Calculated properties

| crystal | space group | case | method | mean density of states in a window of roughly ±0.4 eV centred on E<sub>F</sub> [states/eV per atom] |
|---|---|---|---|---|
| NiAg2Cu4 | Cm | - | BLYP | 0.435 |
| 1T-HfTe2 | P-3m1 | Pt substituting for Hf, 1 in 9 | DFT (LDA) | 0.289 |